Within DFT (r2SCAN), a (100)-oriented surface of HgK2Se4Sn [No. 121] is found to have a γ_surf of 0.22 J m⁻².
SrSn3S4 [Pm] was studied in AMSET (on HSE06's bands), where its photodiode electron mobility μn equals 114.1 cm²/(V s) and its μh (photodiode) equals 75.8 cm²/(V s).
Within r²SCAN+rVV10, As2CaSn2 [No. 166] is found to have a ρ of 5.47 g/cm^3, an energy relative to competing phases of -50 meV atom⁻¹, a cohesive energy Ec of 3.68 eV atom⁻¹ and a density of states at the Fermi level of 0.06 per eV per atom.
CuMnS4Ti [No. 74] was studied in DFT (r2SCAN), where its computed band gap equals 0.00 eV.
Within DFT (r2SCAN), CuRuO4 [Pnc2] is found to have a bandwidth of hyperbolic dispersion of 0.00 eV, a C* of 12, a CIELAB lightness of 77, an a* of 3, a yellowness (b*) of 12 and a minimum principal-axis plasma energy ħω_p,min of 1.52 eV.
In4S9Sb2 [No. 165] (temperature: 300) was studied in Boltzmann equation in PET-MAD, on a structure that the potential relaxed and DFT didn't, where its average lattice thermal conductivity at room temperature from the Boltzmann transport equation with a machine-learned potential equals 1.28 W/m-K, its lattice contribution to the thermal conductivity at room temperature, maximum over all directions (Boltzmann transport, machine-learnt potential) equals 1.58 W/m-K, its lowest directional lattice thermal conductivity at room temperature from the Boltzmann transport equation with a machine-learning interatomic potential equals 1.13 W/m-K, its κL,max/κL,min at room temperature (MLIP, BTE) equals 1.40, its average lattice thermal conductivity without isotope scattering at room temperature from the Boltzmann transport equation with a machine-learned interatomic potential equals 1.31 W/m-K and its mean relative phonon linewidth at room temperature (BTE, machine-learning potential) equals 6.36 %.
Within r²SCAN+rVV10, the (110) surface of K2GeSe3 [P-1] is found to have a γ_surf of 0.22 J m⁻².
GaPr3Se2 [No. 12] (temperature: 300) was studied in Boltzmann equation in r²SCAN, where its average relative linewidth ⟨Γ/ω⟩ at room temperature from the r2SCAN phonon Boltzmann equation equals 0.51 %.
A (111)-oriented surface of HoPt4 [No. 65] was studied in DFT (r2SCAN), where its γ_surf equals 1.90 J m⁻².
ErO3Rb3 [No. 12] was studied in an optimally tuned hybrid (PBE-based) (remark: 4f levels left out), where its computed Eg^dir − Eg (optimally tuned hybrid) equals 0.00 eV, its tuned fraction of short-range exact exchange equals 25.9 % and its Wannier spread Ω of the orbital used for tuning equals 1.40 Å².
Within r²SCAN+rVV10, As2BaGa2 [No. 14] is found to have a ρ of 5.56 g/cm^3, an energy relative to competing phases of -31 meV atom⁻¹ and a cohesive energy Ec of 3.69 eV atom⁻¹. In experiments on As2BaGa2 (phase not stated), the density is 5.53 g/cm³ (200 K, calculated from X-ray cell).
Within DFT (r2SCAN), Ge2HfZr2 [No. 127] is found to have a computed band gap of 0.00 eV.